Computed values

WRu5 [Amm2] by r²SCAN -> Re(ε) at 633 nm 3.4, imaginary permittivity ε″ at 633 nm 45